Simulation summary

Within DFT (PBEsol), alpha-PbCsCl3 ((001) plane strained biaxially by -3%) is found to have a mean electron effective mass of 0.23 m_e. Within r2SCAN+rVV10, In3ScC3 [P6_3/mmc] is found to have a mean electron effective mass of 0.11 m_e. CCl3F3Si [C2/m] was studied in HSE06+D3, where its mean electron effective mass equals 1.31 m_e. M-type TaLuO4 was studied in DFT (r2SCAN) (remark: doubtful), where its mean electron effective mass equals 1.63 m_e. Within PBEsol+D3(BJ), BaHTeI [P63mc] is found to have a mean electron effective mass of 0.70 m_e. Within DFT (r2SCAN), MoCaBa2O6 [C2/m] (remark: doubtful) is found to have a mean electron effective mass of 0.92 m_e. Within DFT (PBEsol), AgCuY2Se4 [Pm] ((001) plane strained biaxially by +1.2%) is found to have a mean electron effective mass of 0.64 m_e. Within r2SCAN+rVV10, Pb2Cs2AsP [R3m] is found to have a mean electron effective mass of 0.46 m_e.